We ran DFT-r2SCAN on AlFe$_{3}$Si$_{2}$ (P4/mmm) and found that its ħΩ_p is 4.9 eV, its root mean square electron velocity on the Fermi surface is 0.41 ×10⁶ m/s, its electron–phonon coupling-weighted log-average phonon energy ħω_log is 32 meV, its ħω̄_2 is 35 meV, its EPC constant λ × second moment of the phonon energy ⟨ω²⟩ is 250 meV² and its phonon energy at which the cumulative electron-phonon coupling λ(ω) reaches half its total is 32 meV.
We ran DFT-r2SCAN on Pd$_{2}$NiSc$_{3}$ (P4/mmm) and found that its plasma energy ħω_p along a is 6.3 eV and its plasma frequency ω$_{p}$ along c is 6.3 eV.
When D019 Fe3Ga (P63/mmc) is calculated with DFT-PBEsol, the ħω_p (majority spin) is 2.3 eV, the majority-spin DOS at E$_{F}$ is 0.45 per eV per atom, the majority-spin electron–phonon coupling constant λ is 0.24, the majority-spin transport electron-phonon coupling constant is 0.29, the spin-resolved plasma frequency (minority channel) is 1.8 eV and the N(E$_{F}$) for minority spin is 0.35 per eV per atom.
When AlTi$_{3}$C$_{4}$ (Pm-3m) is calculated with DFT-r2SCAN, the ħΩ_p is 4.7 eV, the root mean square electron velocity on the Fermi surface is 0.51 ×10⁶ m/s, the electron–phonon coupling-weighted log-average phonon energy ħω_log is 41 meV, the ħω̄_2 is 48 meV, the EPC constant λ × second moment of the phonon energy ⟨ω²⟩ is 980 meV² and the phonon energy at which the cumulative electron-phonon coupling λ(ω) reaches half its total is 37 meV.
When Hf$_{2}$Se (P6$_{3}$/mmc) is calculated with DFT-r2SCAN, the plasma energy ħω_p along a is 2.5 eV and the plasma frequency ω$_{p}$ along c is 1.5 eV.
When HfAsS (Immm) is calculated with DFT-r2SCAN, the ħΩ_p is 1.9 eV, the root mean square electron velocity on the Fermi surface is 0.41 ×10⁶ m/s, the electron–phonon coupling-weighted log-average phonon energy ħω_log is 14 meV, the ħω̄_2 is 18 meV, the EPC constant λ × second moment of the phonon energy ⟨ω²⟩ is 100 meV² and the phonon energy at which the cumulative electron-phonon coupling λ(ω) reaches half its total is 13 meV.
We ran DFT-PBEsol on La9In3N2 (P-3m1) and found that its ħω_p (majority spin) is 1.9 eV, its majority-spin DOS at E$_{F}$ is 0.29 per eV per atom, its majority-spin electron–phonon coupling constant λ is 0.41, its majority-spin transport electron-phonon coupling constant is 0.41, its spin-resolved plasma frequency (minority channel) is 2.0 eV and its N(E$_{F}$) for minority spin is 0.34 per eV per atom.
When Sn$_{2}$ZnY (P4/nmm) is calculated with PBEsol + SOC, the ħΩ_p is 4.9 eV, the root mean square electron velocity on the Fermi surface is 0.72 ×10⁶ m/s, the electron–phonon coupling-weighted log-average phonon energy ħω_log is 6.0 meV, the ħω̄_2 is 11 meV, the EPC constant λ × second moment of the phonon energy ⟨ω²⟩ is 84 meV² and the phonon energy at which the cumulative electron-phonon coupling λ(ω) reaches half its total is 7.2 meV.